Simulation summary

Compound & System & Theory & Remark & Stable charge state at the VBM of Al0.25Ga0.75N [e] & Most stable defect charge when the Fermi energy is at the bottom of the Al0.25Ga0.75N conduction band [e] \\
\hline
Al replacing Si near the interface of SiO2 on the polar Al0.25Ga0.75N surfaces & Al0.25Ga0.75N(0001) metal face/a-SiO2 interface 1, 5.9 Å into the SiO2, at a site bonded to 4 O & r2SCAN meta-GGA & one site in one model; shallow levels aren't counted & 0.00 & -1 \\
an N vacancy with added 2 F near the interface of Al2O3 on Al0.25Ga0.75N(0001) & 1.5 Å into the Al0.25Ga0.75N from interface 1, the Ga face, (0001), of Al0.25Ga0.75N against Al2O3 & HSE06 hybrid DFT & one site in one model; shallow levels aren't counted; includes a wider rearrangement of the stack & 1 & -1 \\
an N vacancy with added O near the interface of Si3N4 on the polar faces of Al0.25Ga0.75N & 3.9 Å into the Al0.25Ga0.75N from interface 1, the metal face, (0001), of Al0.25Ga0.75N against Si3N4 & HISS & one site in one model; shallow levels aren't counted & 1 & -1 \\